HfPd2Se6 (space group C2/m, monoclinic), biaxial ε_∥ = +1%, (010) plane by HISS → theoretical lowest direct band-gap energy E_dir 1.241 eV